{"compound": "InGaZnO4 in the amorphous state", "system": "O atom (bonded to 2 In and 2 Ga; 3.54 Å from the defect) at interstitial H (charge -1; as a hydroxyl; nearest metals Ga at 2.5 Å, Ga at 2.7 Å, In at 2.7 Å, Zn at 2.7 Å and Ga at 2.8 Å)", "method": "HSE06 on r2SCAN geometries", "remark": "such values missed their lab check; a learned potential made the glass; it may ionize in a larger cell; metals trap two of the electrons, and in HSE06 such forms are almost never as stable as charge +1; includes a lasting rearrangement of the glass", "C_Q(¹⁷O) [MHz]": 2.90}